DFT results

## Co, slab model of the (110) surface, t ≈ 8 Å, outermost Co atoms replaced with Ni
PBE results
work function Φ: 4.46 eV

## Ti2FeS4(001) slab (C2/m), slab thickness = 5.0 Å
LDA results
remark: doubtful
work function Φ: 5.32 eV

## Pt2GeSi, slab model of the (100) surface, ~7 Å thick ({110} of the parent tetragonal lattice), outermost Ge replaced by Zr
PBEsol results
work function Φ: 3.16 eV

## Co2GeSi(001) slab (P21), slab thickness = 8.9 Å
LDA results
work function Φ: 4.83 eV

## NbZr2N3(10-10) slab (P-3m1), slab thickness = 5.5 Å
PBEsol results
work function Φ: 3.79 eV

## Si2CGe(010) slab (Cm), slab thickness = 5.1 Å
LDA results
work function Φ: 5.29 eV

## NbSiC2(11-20) slab (P63mc), slab thickness = 4.8 Å
PBEsol results
work function Φ: 4.09 eV

## orthorhombic NiGe(001) slab (Pnma), slab thickness = 8.6 Å
LDA results
work function Φ: 4.60 eV